First-principles data

MnBeZn2S4 (I-42m) by DFT-PBEsol → magnetic moment per atom 0.62 μ_B/atom
TaZrSe2 (P63/mmc) by rev-vdW-DF2 (remark: without LO-TO splitting) → top zone-centre optical mode 285 cm-1
CoCr2Se4 (C2/m) by DFT (LDA) (remark: doubtful) → magnetic moment per atom 0.60 μ_B/atom
Ba2InBi5 (I4mm, No. 107), -3.6% uniaxial strain along [110], other dimensions held by DFT-PBEsol → DOS near E_F (about ±0.2 eV) 0.565 states/eV per atom, strain energy per atom 8.188 meV/atom, σ_uniaxial (tensile > 0) -2.365 GPa
CdScPdNi (P42/mmc) by PET-OMat-S (machine-learned potential) → average volume per atom 16.6 Å³ per atom
Ti2Co5NiAl4 (I4/mmm, No. 139), +1.5% uniaxial strain along [001] by BLYP → DOS near E_F (about ±0.4 eV) 0.693 states/eV per atom
Kr (Fm-3m), at 1.5 GPa by r²SCAN+D3(BJ) → average volume per atom 37.2 Å³ per atom
ordered ZnPb2I5.5Br0.5 (Pm, No. 6) by vdW-DF-C09 → calculated E_g 1.68 eV
Sn2Se3Te (P3m1) by rev-vdW-DF2 → formation energy per atom -0.14 eV/atom
ordered Li4Sn0.5Ge0.5O4 (Amm2, No. 38) by DD-RSH-CAM → calculated minimum direct band gap 7.227 eV
CuGa2PS2 (I-4m2, No. 119), +4.5% uniaxial strain along [001] by hybrid DFT (HSE06) → average volume per atom 19.8 Å³ per atom
Cs2NaIrO6 (Fm-3m, No. 225) by DFT (r2SCAN) → calculated E_g 0.62 eV
Sc3GaO (Pmmm, No. 47) by HISS → average volume per atom 16.8 Å³ per atom
Na4ZnSb2 (R-3m, No. 166) by hybrid DFT (HSE06) → calculated minimum direct band gap 1.508 eV
NbGeO4 (I-4, No. 82) by MACE-MPA-0 (machine-learned potential) → lowest Γ-point phonon frequency excluding acoustic modes (imaginary reported as negative) 80.75 cm-1
Pb7SSe5Te (R3m, No. 160), -1.5% uniaxial strain along [0001] by DFT (r2SCAN) → average volume per atom 29.6 Å³ per atom
PdNi6Au3Sn2 (P-3m1) by SevenNet-l3i5 (machine-learned potential) → formation energy per atom -0.07 eV/atom
AuNiIn2 (P3m1, No. 156) by DFT-PBEsol → DOS near E_F (about ±0.2 eV) 0.501 states/eV per atom
ordered LiTaSe1.5S0.5 (P3m1, No. 156) by DFT (r2SCAN) → effective mass of electrons 0.49 m_e
Cd3Hg2ZnTe6 (Cm, No. 8), -1.5% biaxial strain in the (001) plane by PET-MAD-S 1.6 (machine-learned potential) → strain energy per atom 3.180 meV/atom, mean in-plane stress σ_∥ (positive = tensile) -1.005 GPa
C7H4Br2Se (P21/m, No. 11) by r²SCAN+D3(BJ)-ATM → average volume per atom 14.4 Å³ per atom
ScAgZn4 (P63mc, No. 186) by PET-OMAD-S (machine-learned potential) → shear modulus (VRH average) 29.99 GPa, Young's modulus (Voigt–Reuss–Hill average) 81.23 GPa, second-order elastic constant C11 137.9 GPa, second-order elastic constant C12 82.92 GPa, second-order elastic constant C13 62.23 GPa, second-order elastic constant C33 145.6 GPa
ordered Sn0.2Si0.8C (P3m1, No. 156) by DFT (LDA) → effective mass of electrons 0.36 m_e
β-Bi2O3 by vdW-DF-cx → calculated minimum direct band gap 1.532 eV [observed: band gap 2.58 eV (β, tetragonal)]